SnCd2HgS4 [I-4] by optB86b-vdW (remark: doubtful: it includes the strain energy of another functional's geometry) → energy of mixing from SnHg3S4 and SnCd3S4 in the I-42m structure 1.785 meV/atom